First-principles data

Formula	Space group	Case	Theory	Result
YScCS	R3m, No. 160	(11-20) slab, 7.1 Å thick	r²SCAN	valence band maximum below the vacuum level 3.55 eV
AgSnSb	P3m1, No. 156	-	r2SCAN+rVV10	near-Fermi-level density of states (DOS, window half-width ≈ 0.4 eV) 0.411 states/eV per atom